formula & space group & theory & result \\
\hline
Na5Ca3Mn2Se10 & No. 12 & r2SCAN & formation energy -1.32 eV/atom \\
manganese chromate & No. 65 & r2SCAN & formation energy -2.08 eV/atom \\
LuBiO2Cl2 & No. 99 & HSE06 & calculated band gap 4.00 eV \\
BaMnAs2 & Amm2 & r2SCAN & density 5.43 g/cm³; energy above competing phases 2 meV/atom; cohesive energy 3.74 eV/atom \\